First-principles data

Ac2NI2Cl (Ibam), at 300 K; r²SCAN+rVV10; lattice thermal conductivity: 1.5 W/(m K); lattice contribution to thermal conductivity in the isotopically pure limit: 1.6 W/(m K); κ$_{lat}$ (grain size 100 nm): 1.3 W/(m K); lattice thermal diffusivity α$_L$: 1.2 mm²/s; ρc_v: 1.27 MJ/(m³ K); anharmonic phonon linewidth as a percentage of phonon frequency (weighted by heat capacity): 2.0